First-principles data

Crystal & Symmetry & Method & Calculated minimum direct energy gap [eV] & Calculated band gap with SOC [eV] & Calculated spin-orbit-corrected direct band-gap energy [eV] \\
\hline
Rb₂OsF₈ & Imm2 & hybrid DFT (HSE06) & 3.31 & 2.92 & 2.94 \\
CdAl₂Te₂Se₂ & P1 & hybrid DFT (HSE06) & 2.69 & 2.52 & 2.52 \\
FrMgAuS₂ & Cmme & hybrid DFT (HSE06) & 2.92 & 2.73 & 2.73 \\
Ba₄TiSb₄ & P4₂/nmc & hybrid DFT (HSE06) & 1.12 & 0.92 & 0.95 \\